DFT results

* YCu2ScTeSe3 (P3m1): HSE computed smallest direct band-gap energy Eg,dir 1.84 eV, mass per unit volume 5.47 g/cm^3
* K2CdGeSe4 (No. 121): HSE computed smallest direct band-gap energy Eg,dir 2.82 eV, computed Eg (with SOC) 2.54 eV